Calculated properties

Calculations on Nb<sub>2</sub>CoAl<sub>3</sub> (No. 194) with r²SCAN yield a formation energy of -0.47 eV/atom. Calculations on Sr<sub>4</sub>Ti<sub>3</sub>GeO<sub>12</sub> (No. 83) with r²SCAN yield an electronic permittivity by r2SCAN of 5.18. With r²SCAN, we obtain for IrSnSb(110) (No. 216) a work function of 4.64 eV. Calculations on LaV<sub>3</sub>O<sub>9</sub> (No. 20) with HSE06 yield a calculated least direct gap of 4.27 eV and a calculated band gap with spin-orbit coupling of 4.13 eV. Calculations on Sr<sub>7</sub>Ag<sub>24</sub>BeF<sub>48</sub> (No. 8) with r²SCAN yield a density of 5.12 g/cm³, an energy above competing phases of 77 meV/atom, a cohesive energy of 3.63 eV/atom and a states at Fermi level of 0.16 per eV per atom. Calculations on SnV2Br6 (P312) with HSE06 yield a calculated least direct gap of 3.26 eV. Calculations on ZrSiSe (No. 129) with PBEsol yield a shear modulus of 81 GPa and a Young's modulus of 197 GPa. Calculations on MgHfTiRu<sub>3</sub> (No. 156) with r²SCAN yield a formation energy of -0.54 eV/atom. With RPBE, we obtain for TaNbBC (No. 63) an adsorption energy of H by RPBE of -0.44 eV. With r²SCAN, we obtain for AgIn2PN4 (Pmn21) a formation energy of -0.18 eV/atom. Experimentally, Mn4Ta2O9 (P-3c1) has a density of 6.81 g/cm³ (hexagonal, Mn4Nb2O9 type, X-ray density). Calculations on Mn<sub>4</sub>Ta<sub>2</sub>O<sub>9</sub> (No. 165) with r²SCAN+U yield a density of 6.84 g/cm³. Calculations on Rb<sub>7</sub>Mo<sub>3</sub>O<sub>13</sub> (No. 2) with r²SCAN+U yield a volume of 21.2 Å³/atom.